{"formula": "SrMg4Au2", "sg": "P42/mnm, no. 136", "xc": "r2SCAN meta-GGA", "mean atoms-in-molecules (AIM) charge on Sr [e]": 1.39, "mean atoms-in-molecules (AIM) charge on Mg [e]": 1.26, "mean atoms-in-molecules (AIM) charge on Au [e]": -3.21}